{"formula": "tetragonal MnCo3", "sg": "No. 123", "case": "biaxially strained by -1% in the (001) plane", "xc": "MEAM (force field)", "volume [Å³ per atom]": 11}
{"formula": "tetragonal ordered Sn0.5Ge0.5", "sg": "No. 119", "case": "biaxially strained by -1% in the (110) plane", "xc": "GFN1-xTB (tight binding)", "energy relative to the unstrained cell [meV/atom]": 2.245, "mean in-plane stress, positive in tension [GPa]": -1.833}
{"formula": "monoclinic ordered PtGe0.25Si0.75", "sg": "No. 11", "xc": "DFT (PBEsol)", "formation energy [eV per atom]": -0.7}
{"formula": "monoclinic YGaAl4N6", "sg": "No. 8", "case": "at the lattice parameters of ScGaAl4N6", "xc": "rSCAN", "calculated smallest direct gap [eV]": 3.832}
{"formula": "orthorhombic ordered InTe0.5S0.5", "sg": "No. 46", "case": "+6.75% shear deformation between [100] and [010]", "xc": "r2SCAN meta-GGA", "energy relative to the unstrained cell [meV/atom]": 3.741, "shear stress [GPa]": 0.845}
{"formula": "monoclinic ordered W0.5Mo0.5O3", "sg": "No. 11", "case": "ε_biax = +2% in the (001) plane, all other strains zero", "xc": "rVV10", "calculated smallest direct gap [eV]": 2.531}
{"formula": "monoclinic Hf3GeO8", "sg": "No. 10", "case": "P = 3 GPa", "xc": "WC", "hole mass (harmonic mean over directions) [m_e]": 1.792}
{"formula": "tetragonal Sr3AlNbO7", "sg": "No. 107", "xc": "SevenNet-l3i5 (machine-learned potential)", "lowest optical phonon at the zone centre (negative if imaginary) [cm⁻¹]": 71.52}